Calculated properties

Formula  Symmetry  Functional  Remark  Energy relative to the composition-weighted average of CsNa$_{2}$LaI$_{6}$ and CsLi$_{2}$LaI$_{6}$ in their R3 forms [meV atom⁻¹]
CsNaLiLaI$_{6}$  R3  rSCAN  doubtful: it includes the strain energy of another functional's geometry  -1.372